Simulation summary

Calculations on the reaction [S]* + MoO2Cl2 → Cl* + [S]MoO2Cl* at a full inhibitor layer of hexanethiol (bound by HexSH → C6H13* + S* + ½ H2; 2.6 per nm²) on clean Mo(110) surface (1.54 nm² cell, gas at 10 Pa) with transition-state theory on r2SCAN+rVV10 (remark: not checked against measurements; from a constrained structure, not a true saddle; the product can fall back, so it assumes a further step that takes 1 s; with estimated vibrations) yield a log10 of the net rate per site in s⁻¹ at 250 °C, ignoring competing reactions of -3.0, a log10 of the net rate per site in s⁻¹ at 400 °C, ignoring competing reactions of -2.3 and a log10 of the net rate per site in s⁻¹ at 550 °C, ignoring competing reactions of -2.0. Calculations on the reaction BuSH → SBu* + H* (by S-H scission, on the surface's metal atoms; BuSH = butanethiol) on W(110) with a (2×1) overlayer of 0.5 ML O in threefold hollow sites (1.13 nm² cell, gas at 10 Pa) with transition-state theory on r2SCAN+rVV10 (remark: this method missed its lab check on sticking probabilities) yield a log10 of the net rate per site in s⁻¹ at 150 °C, ignoring competing reactions of 4.4, a log10 of the net rate per site in s⁻¹ at 250 °C, ignoring competing reactions of 4.4, a log10 of the net rate per site in s⁻¹ at 350 °C, ignoring competing reactions of 4.3 and a log10 of the net rate per site in s⁻¹ at 450 °C, ignoring competing reactions of 4.3. With transition-state theory on HSE06-D3(BJ)//r2SCAN+rVV10, we obtain for the reaction [C2HN3]H* + RuO4 → [C2HN3]ORuO2(OH)* at a full inhibitor layer of 1,2,4-triazole (bound by triazole + OH* → C2H2N3* + H2O; 3.4 per nm²) on amorphous SiO₂ surface with an OH density of 4.1 nm⁻² (1.45 nm² cell, gas at 10 Pa) (remark: not checked against measurements; one patch of a glass that a learned potential made; the slab has a lower form; with estimated vibrations) a log10 of the net rate per site in s⁻¹ at 150 °C, ignoring competing reactions of -7.4, a log10 of the net rate per site in s⁻¹ at 250 °C, ignoring competing reactions of -5.9 and a log10 of the net rate per site in s⁻¹ at 350 °C, ignoring competing reactions of -4.9. With transition-state theory on rev-vdW-DF2//r2SCAN+rVV10, we obtain for the reaction iPrOH → C3H7O* + H* (by C-H scission, on the surface's metal atoms; iPrOH = isopropanol) on bare TiN(100) (1.16 nm² cell, gas at 10 Pa) (remark: this method missed its lab check on sticking probabilities; assumes that the H is carried off; its electronic state is in doubt; with estimated vibrations) a log10 of the net rate per site in s⁻¹ at 150 °C, ignoring competing reactions of -11.0, a log10 of the net rate per site in s⁻¹ at 250 °C, ignoring competing reactions of -8.8, a log10 of the net rate per site in s⁻¹ at 350 °C, ignoring competing reactions of -7.4 and a log10 of the net rate per site in s⁻¹ at 450 °C, ignoring competing reactions of -6.3. With transition-state theory on r2SCAN+rVV10, we obtain for the reaction [C6H5S]* + MoO2Cl2 → Cl* + [C6H5S]MoO2Cl at a full inhibitor layer of benzenethiol (bound by PhSH + NH2* → C6H5S* + NH3; 3.4 per nm²) on amorphous Si₃N₄ surface with 4.3 NH₂ nm⁻² and 4.3 NH nm⁻² (1.16 nm² cell, gas at 10 Pa) (remark: not checked against measurements; its edge-sharing tetrahedra may be unusually reactive; one patch of a glass that a learned potential made; the slab has a lower form; with estimated vibrations) a log10 of the net rate per site in s⁻¹ at 250 °C, ignoring competing reactions of -11.5, a log10 of the net rate per site in s⁻¹ at 400 °C, ignoring competing reactions of -9.2 and a log10 of the net rate per site in s⁻¹ at 550 °C, ignoring competing reactions of -7.7. Calculations on the reaction O-H* + HfCp(NMe2)3 → O-Hf(C5H5)(NMe2)2* + HNMe2 (HfCp(NMe2)3 = (cyclopentadienyl)tris(dimethylamido)hafnium) at a full inhibitor layer of acetylacetone (enol) (bound by Hacac + OH* → C5H7O2* + H2O; 3.3 per nm²), less one molecule per cell, on amorphous HfO₂ surface with an OH density of 6.7 nm⁻² (1.19 nm² cell, gas at 10 Pa) with transition-state theory on HSE06-D3(BJ)//r2SCAN+rVV10 (remark: not checked against measurements; a surface atom is drawn up, over an unknown barrier; an unconfirmed saddle; one patch of a glass that a learned potential made; with estimated vibrations) yield a log10 of the net rate per site in s⁻¹ at 150 °C, ignoring competing reactions of -14.6, a log10 of the net rate per site in s⁻¹ at 250 °C, ignoring competing reactions of -12.7 and a log10 of the net rate per site in s⁻¹ at 350 °C, ignoring competing reactions of -11.4. Calculations on the reaction [C5HF6O2]* + Mo(CO)6 → [C5HF6O2]Mo(CO)5* + CO at a full inhibitor layer of hexafluoroacetylacetone (enol) (bound by Hhfac + OH* → C5HO2F6* + H2O; 2.7 per nm²) on amorphous Al₂O₃ surface with an OH density of 7.2 nm⁻² (1.11 nm² cell, gas at 10 Pa) with transition-state theory on r2SCAN+rVV10 (remark: not checked against measurements; from a constrained structure, not a true saddle; one patch of a glass that a learned potential made; the slab has a lower form; with estimated vibrations) yield a log10 of the net rate per site in s⁻¹ at 150 °C, ignoring competing reactions of -18.4, a log10 of the net rate per site in s⁻¹ at 250 °C, ignoring competing reactions of -14.9 and a log10 of the net rate per site in s⁻¹ at 350 °C, ignoring competing reactions of -12.5. Calculations on the reaction AlMe3 → AlMe2* + Me* (AlMe3 = trimethylaluminium) at a full inhibitor layer of aniline (bound by aniline → C6H6N* + ½ H2; 1.9 per nm²), less one molecule per cell, on bare Ru(0001) (1.57 nm² cell, gas at 10 Pa) with transition-state theory on r2SCAN+rVV10 (remark: not checked against measurements; other bonds change too; with estimated vibrations) yield a log10 of the net rate per site in s⁻¹ at 150 °C, ignoring competing reactions of 4.5, a log10 of the net rate per site in s⁻¹ at 250 °C, ignoring competing reactions of 4.4 and a log10 of the net rate per site in s⁻¹ at 350 °C, ignoring competing reactions of 4.4. With transition-state theory on r2SCAN+rVV10, we obtain for the reaction C4H9S* + H2 → BuSH + H* at a full inhibitor layer of butanethiol (bound by BuSH + OH* → C4H9S* + H2O; 2.7 per nm²) on amorphous TiO2 with 4.1 OH per nm² (1.46 nm² cell, gas at 10 Pa) (remark: this method missed its lab check on layers' densities and losses; one patch of a glass that a learned potential made; the loss may only thin the layer) a log10 of the net rate per site in s⁻¹ at 150 °C, ignoring competing reactions of -13.1, a log10 of the net rate per site in s⁻¹ at 250 °C, ignoring competing reactions of -9.1, a log10 of the net rate per site in s⁻¹ at 350 °C, ignoring competing reactions of -6.5 and a log10 of the net rate per site in s⁻¹ at 450 °C, ignoring competing reactions of -4.7. Calculations on the reaction O-H* + Ru(EtCp)2 → O-Ru(EtCp)* + EtCpH (Ru(EtCp)2 = bis(ethylcyclopentadienyl)ruthenium) at a full inhibitor layer of (dimethylamino)trimethylsilane (bound by SiMe3(NMe2) + H* → SiC3H9* + C2H7N; 3.9 per nm²) on amorphous Ta2O5 with 4.7 OH per nm² (1.27 nm² cell, gas at 10 Pa) with transition-state theory on r2SCAN+rVV10 (remark: not checked against measurements; crowded by its periodic images; from a constrained structure, not a true saddle; one patch of a glass that a learned potential made; the final products' energy is unknown; the slab has a lower form; with estimated vibrations) yield a log10 of the net rate per site in s⁻¹ at 150 °C, ignoring competing reactions of -75.0, a log10 of the net rate per site in s⁻¹ at 250 °C, ignoring competing reactions of -61.1 and a log10 of the net rate per site in s⁻¹ at 350 °C, ignoring competing reactions of -51.7. Calculations on the reaction Si-H* + HfCp(OMe)3 → Si-OMe* + HfH(C5H5)(OMe)2 (HfCp(OMe)3 = (cyclopentadienyl)trimethoxohafnium) on Si(100)-(2×1):H with one H per dimer atom (1.18 nm² cell, gas at 10 Pa) with transition-state theory on rev-vdW-DF2//r2SCAN+rVV10 (remark: this method missed its lab check on sticking probabilities; the saddle covers only part of the step) yield a log10 of the net rate per site in s⁻¹ at 150 °C, ignoring competing reactions of -6.7, a log10 of the net rate per site in s⁻¹ at 250 °C, ignoring competing reactions of -6.2, a log10 of the net rate per site in s⁻¹ at 350 °C, ignoring competing reactions of -5.8 and a log10 of the net rate per site in s⁻¹ at 450 °C, ignoring competing reactions of -5.6. With transition-state theory on r2SCAN+rVV10, we obtain for the reaction O-[C3H9Si]* + MoO2Cl2 → O-MoO2Cl* + [C3H9Si]Cl at a full inhibitor layer of (dimethylamino)trimethylsilane (bound by SiMe3(NMe2) + H* → SiC3H9* + C2H7N; 3.4 per nm²), less one molecule per cell, on amorphous InGaZnO₄ surface with an OH density of 6.9 nm⁻² (1.16 nm² cell, gas at 10 Pa) (remark: not checked against measurements; an unconfirmed saddle; one patch of a glass that a learned potential made; other bonds change too; the slab has a lower form; with estimated vibrations) a log10 of the net rate per site in s⁻¹ at 250 °C, ignoring competing reactions of -5.0, a log10 of the net rate per site in s⁻¹ at 400 °C, ignoring competing reactions of -3.8 and a log10 of the net rate per site in s⁻¹ at 550 °C, ignoring competing reactions of -3.0. Calculations on the reaction Ru(EtCp)(dmpd) → Ru(EtCp)* + dmpd* (Ru(EtCp)(dmpd) = (2,4-dimethylpentadienyl)(ethylcyclopentadienyl)ruthenium) on bare Cu(111) (0.88 nm² cell, gas at 10 Pa) with transition-state theory on r2SCAN+rVV10 (remark: this method missed its lab check on sticking probabilities; a higher saddle may lie on the way; a structure isn't fully relaxed; crowded by its periodic images; the product can fall back, so it assumes a further step that takes 1 s; the saddle covers only part of the step; with estimated vibrations) yield a log10 of the net rate per site in s⁻¹ at 150 °C, ignoring competing reactions of -10.9, a log10 of the net rate per site in s⁻¹ at 250 °C, ignoring competing reactions of -11.3, a log10 of the net rate per site in s⁻¹ at 350 °C, ignoring competing reactions of -11.8 and a log10 of the net rate per site in s⁻¹ at 450 °C, ignoring competing reactions of -12.2.